DFT results

## bond-breaking step CH3CH(CH3)OH* → CH3CH(CH2)OH* + H* on fluorine-precovered molybdenum (110), 10.7 F nm⁻², simulation cell of 1.12 nm² in the surface plane
r²SCAN+rVV10//rev-vdW-DF2 results
remark: the same calculation in rev-vdW-DF2 missed its lab check on clean surfaces' barriers; the layer has a lower arrangement that the search missed; the layer rearranges into a higher form than its reference, and a lower one may exist
activation barrier from the adsorbed reactant: 1.21 eV
energy of the transition state less that on the clean surface, both relative to the gas: 0.17 eV

## Ru/o-ZrO2/Ru stack in short circuit ((111)-oriented Pca2_1 film, (0001)-oriented metal), 6 cation planes thick, hcp Ru strained to fit the film, abrupt single-domain model, polarization counted from cubic fluorite, with 1/2 F added for each outermost cation at its top interface, polarized toward the top interface, planes counted from the interface that the polarization points away from
r²SCAN+rVV10 results
remark: not checked against measurements; the film became distorted at an interface
out-of-plane polar cation-anion offset in cation plane 1: 0.18 Å
out-of-plane polar cation-anion offset in cation plane 2: 0.21 Å
out-of-plane polar cation-anion offset in cation plane 3: 0.20 Å
out-of-plane polar cation-anion offset in cation plane 4: 0.20 Å
out-of-plane polar cation-anion offset in cation plane 5: 0.22 Å
out-of-plane polar cation-anion offset in cation plane 6: 0.25 Å

## amorphous multicomponent oxide with In, Ga and Zn cations in a mole ratio of 3:1:1, Zn atom (bonded to 6 O; 3.52 Å from the defect) at an O vacancy holding one H (charge +1; as H on metal; the missing O was bonded to 2 In and 2 Zn; nearest metals Zn at 1.7 Å, Zn at 1.8 Å, In at 2.5 Å, In at 2.7 Å and Zn at 3.6 Å)
r²SCAN results
remark: such values missed their lab check; a learned potential made the glass
quadrupole coupling C_Q of ⁶⁷Zn: 15.6 MHz
field-gradient asymmetry η: 0.87

## rutile TiO2 (P42/mnm), P on O's site
r²SCAN results
remark: this charge state isn't settled
displacement of the P atom from the lattice site (charge +7): 1.68 Å